Calculated properties

Pr2O2S (0001) on top of CeO2 (111) / r²SCAN+rVV10 with HSE06 band edges (remark: 4f levels left out) / valence band offset (Pr2O2S relative to CeO2): 0.762 eV / conduction band offset (Pr2O2S relative to CeO2): 1.16 eV
HgCdTe2 (112) [zincblende (110)] on top of Si (110), fit 2 / r²SCAN+rVV10 with HSE06 band edges / valence band offset (HgCdTe2 relative to Si): -0.428 eV / conduction band offset (HgCdTe2 relative to Si): -1.11 eV
P4/nmm BiOCl(001) on Pm-3m KTaO3(100) / r²SCAN+rVV10 with HSE06 band edges / valence band offset (BiOCl relative to KTaO3): -2.51 eV / conduction band offset (BiOCl relative to KTaO3): -2.57 eV
Fm-3m GeTe(100) on 6H SiC(10-10) / r²SCAN+rVV10 with HSE06 band edges / valence band offset (GeTe relative to SiC): 2.01 eV / conduction band offset (GeTe relative to SiC): -0.625 eV